Computed values

Calculations on Cu3Co3Te8 [R-3m] with r2SCAN yield an ε2 at 3 eV excluding the intraband (Drude) term of 9.6 and an ε2 at 5 eV excluding the intraband (Drude) term of 8.0.
With r2SCAN, we obtain for Sr2NiRhZn6 [Fm-3m, cubic] an ε2 at 0.5 eV excluding the intraband (Drude) term of 21, an ε2 at 0.75 eV excluding the intraband (Drude) term of 10, an ε2 at 1 eV excluding the intraband (Drude) term of 12, an ε2 at 1.25 eV excluding the intraband (Drude) term of 15, an ε2 at 1.5 eV excluding the intraband (Drude) term of 11 and an ε2 at 2 eV excluding the intraband (Drude) term of 9.7.